1. rhombohedral ordered Ga0.5Al0.5F3 (R-3), temperature: 300, grain: 20, mass of: Ga, mass: 27.0: Boltzmann equation in r2SCAN, with Ga's mass set to 27 off-diagonal share of the phonon thermal conductivity at 300 K from r2SCAN Boltzmann transport with one atomic species assigned a different mass 2.97 %, four-phonon contribution to the total scattering rate of heat-carrying phonons at 300 K with one element's mass modified (BTE, r2SCAN) 7.7 %, mean free path Λ_50 at which the normalized cumulative κ_lat reaches 0.5 (r²SCAN BTE, one element's mass modified, T = 300 K) 16.1 nm, lattice thermal conductivity along the a axis at 300 K from the Boltzmann transport equation in r2SCAN with the atomic mass of one element changed 12.79 W/(m·K), κ_L along b at 300 K (r2SCAN, phonon BTE, modified mass for one element) 12.79 W/(m·K), lattice thermal conductivity along the c axis at 300 K (BTE, r2SCAN, one element's mass modified) 18.64 W/(m·K)
2. orthorhombic Ge1 Hf1 O4 (Cmmm), temperature: 300, grain: 20, mass of: Ge, mass: 118.7: Boltzmann equation in r2SCAN, with Ge's mass set to 118.7 off-diagonal share of the phonon thermal conductivity at 300 K from r2SCAN Boltzmann transport with one atomic species assigned a different mass 1.00 %, four-phonon contribution to the total scattering rate of heat-carrying phonons at 300 K with one element's mass modified (BTE, r2SCAN) 4.0 %, mean free path Λ_50 at which the normalized cumulative κ_lat reaches 0.5 (r²SCAN BTE, one element's mass modified, T = 300 K) 45.3 nm, lattice thermal conductivity along the a axis at 300 K from the Boltzmann transport equation in r2SCAN with the atomic mass of one element changed 15.63 W/(m·K), κ_L along b at 300 K (r2SCAN, phonon BTE, modified mass for one element) 20.69 W/(m·K), lattice thermal conductivity along the c axis at 300 K (BTE, r2SCAN, one element's mass modified) 23.29 W/(m·K)
3. orthorhombic Ca1 O4 Ta2 (Pbcm), temperature: 300, mass of: O, mass: 64.0: Boltzmann equation in r2SCAN, with O's mass set to 64 off-diagonal share of the phonon thermal conductivity at 300 K from r2SCAN Boltzmann transport with one atomic species assigned a different mass 1.89 %, four-phonon contribution to the total scattering rate of heat-carrying phonons at 300 K with one element's mass modified (BTE, r2SCAN) 3.2 %, mean free path Λ_50 at which the normalized cumulative κ_lat reaches 0.5 (r²SCAN BTE, one element's mass modified, T = 300 K) 52.6 nm, lattice thermal conductivity along the a axis at 300 K from the Boltzmann transport equation in r2SCAN with the atomic mass of one element changed 28.43 W/(m·K), κ_L along b at 300 K (r2SCAN, phonon BTE, modified mass for one element) 6.24 W/(m·K), lattice thermal conductivity along the c axis at 300 K (BTE, r2SCAN, one element's mass modified) 28.95 W/(m·K)
4. behierite (TaBO4), temperature: 300, mass of: Ta, mass: 45.0: Boltzmann equation in r2SCAN, with Ta's mass set to 45 off-diagonal share of the phonon thermal conductivity at 300 K from r2SCAN Boltzmann transport with one atomic species assigned a different mass 1.04 %, four-phonon contribution to the total scattering rate of heat-carrying phonons at 300 K with one element's mass modified (BTE, r2SCAN) 2.2 %, mean free path Λ_50 at which the normalized cumulative κ_lat reaches 0.5 (r²SCAN BTE, one element's mass modified, T = 300 K) 82.9 nm, lattice thermal conductivity along the a axis at 300 K from the Boltzmann transport equation in r2SCAN with the atomic mass of one element changed 51.14 W/(m·K), κ_L along b at 300 K (r2SCAN, phonon BTE, modified mass for one element) 51.14 W/(m·K), lattice thermal conductivity along the c axis at 300 K (BTE, r2SCAN, one element's mass modified) 72.22 W/(m·K)
5. Ba4Y3AgAl4O15 (P3m1), temperature: 300, mass of: Ag, mass: 23.0: Boltzmann equation in r2SCAN, with Ag's mass set to 23 off-diagonal share of the phonon thermal conductivity at 300 K from r2SCAN Boltzmann transport with one atomic species assigned a different mass 53.52 %, four-phonon contribution to the total scattering rate of heat-carrying phonons at 300 K with one element's mass modified (BTE, r2SCAN) 13.3 %, mean free path Λ_50 at which the normalized cumulative κ_lat reaches 0.5 (r²SCAN BTE, one element's mass modified, T = 300 K) 10.7 nm, lattice thermal conductivity along the a axis at 300 K from the Boltzmann transport equation in r2SCAN with the atomic mass of one element changed 1.08 W/(m·K), κ_L along b at 300 K (r2SCAN, phonon BTE, modified mass for one element) 1.08 W/(m·K), lattice thermal conductivity along the c axis at 300 K (BTE, r2SCAN, one element's mass modified) 1.55 W/(m·K)
6. trigonal Ba1 Bi2 Mg2 (P-3m1), temperature: 300, mass of: Ba, mass: 40.1: Boltzmann equation in r2SCAN+rVV10, with Ba's mass set to 40.1 off-diagonal share of the phonon thermal conductivity at 300 K from r2SCAN Boltzmann transport with one atomic species assigned a different mass 1.00 %, four-phonon contribution to the total scattering rate of heat-carrying phonons at 300 K with one element's mass modified (BTE, r2SCAN) 9.0 %, mean free path Λ_50 at which the normalized cumulative κ_lat reaches 0.5 (r²SCAN BTE, one element's mass modified, T = 300 K) 60.7 nm, lattice thermal conductivity along the a axis at 300 K from the Boltzmann transport equation in r2SCAN with the atomic mass of one element changed 5.90 W/(m·K), κ_L along b at 300 K (r2SCAN, phonon BTE, modified mass for one element) 5.90 W/(m·K), lattice thermal conductivity along the c axis at 300 K (BTE, r2SCAN, one element's mass modified) 5.00 W/(m·K)
7. TmCuZnS3 (R3m), temperature: 300, mass of: Cu, mass: 23.0: Boltzmann equation in r2SCAN+rVV10, with Cu's mass set to 23 off-diagonal share of the phonon thermal conductivity at 300 K from r2SCAN Boltzmann transport with one atomic species assigned a different mass 1.77 %, four-phonon contribution to the total scattering rate of heat-carrying phonons at 300 K with one element's mass modified (BTE, r2SCAN) 9.3 %, mean free path Λ_50 at which the normalized cumulative κ_lat reaches 0.5 (r²SCAN BTE, one element's mass modified, T = 300 K) 133.9 nm, lattice thermal conductivity along the a axis at 300 K from the Boltzmann transport equation in r2SCAN with the atomic mass of one element changed 9.92 W/(m·K), κ_L along b at 300 K (r2SCAN, phonon BTE, modified mass for one element) 9.92 W/(m·K), lattice thermal conductivity along the c axis at 300 K (BTE, r2SCAN, one element's mass modified) 7.41 W/(m·K)
8. 2H-WTe2, temperature: 300, mass of: Te, mass: 111.4: Boltzmann equation in r2SCAN+rVV10, with Te's mass set to 111.4 (remark: relaxed again to a c axis 7% shorter than its try's) off-diagonal share of the phonon thermal conductivity at 300 K from r2SCAN Boltzmann transport with one atomic species assigned a different mass 0.00 %, four-phonon contribution to the total scattering rate of heat-carrying phonons at 300 K with one element's mass modified (BTE, r2SCAN) 4.0 %, mean free path Λ_50 at which the normalized cumulative κ_lat reaches 0.5 (r²SCAN BTE, one element's mass modified, T = 300 K) 112.1 nm, lattice thermal conductivity along the a axis at 300 K from the Boltzmann transport equation in r2SCAN with the atomic mass of one element changed 27.63 W/(m·K), κ_L along b at 300 K (r2SCAN, phonon BTE, modified mass for one element) 27.63 W/(m·K), lattice thermal conductivity along the c axis at 300 K (BTE, r2SCAN, one element's mass modified) 2.44 W/(m·K)